Pd₂GeSi (P2₁, monoclinic) | PET-MAD-S 1.6 (machine-learned potential) (remark: without LO-TO splitting) | highest Γ-point phonon frequency 331 cm⁻¹
TiTaNbC3 (I4mm), (110) surface, 4.4 Å film | DFT-PBEsol (remark: doubtful: it includes the strain energy of another functional's geometry) | surface energy per unit area 2.02 J/m^2
bismuth disulfide (C2/m, monoclinic) | PW91 | formation energy -0.31 eV per atom
SiC (I-4m2), neutral Si vacancy, under +1% of biaxial strain in the (001) plane, 32-atom cell, Si-rich | DFT-PBE | defect formation enthalpy ΔH_f 7.59 eV